Calculated properties

compound; space group; theory; absolute difference in energy between parallel spins and the best other order by the RPA [meV per magnetic atom]
K2CoO2; P21/c; derived from the RPA on the spins' coupling (on r2SCAN+U's orbitals); 122